DFT results

Compound	System	Functional	Remark	Impurity segregation energy with respect to a substitutional lattice site in bulk CoSi2 (negative if bound) [eV]
S replacing Si at the Σ11 (113)[1-10] STGB in fluorite-structure CoSi2	solute swapped for a Si atom 0.9 Å from the plane of the boundary, one per 0.94 nm² of boundary area	r²SCAN	not checked against measurements	-0.35